DFT results

We ran r2SCAN+U, at 300 K with vibrations on Fe2BeZnSi2O8 (R3, #146) and found that its finite-temperature volume V at 300 K (r²SCAN+U, vibrations included) is 11.74 A^3/atom.

When ZnCdHg2SeS3 (Pmm2, #25) is calculated with r2SCAN+rVV10, the V/N is 24.5 A^3/atom.

We ran r2SCAN+rVV10 on Mn2YPbTe8 (P4mm, #99) (wavelength: 633, thickness: 10) and found that its CIE a* is 7, its CIELAB b* is -20, its CIELAB chroma is 21, its total solar absorptance of a smooth, flat surface is 47 %, its T_vis (daylight, 10 nm thick film) is 65 % and its hyperbolic bandwidth is 1.64 eV.

We ran HSE06 hybrid DFT on GaTlTe2 (I4/mcm, #140) and found that its theoretical smallest direct band-gap energy Eg,dir is 1.01 eV.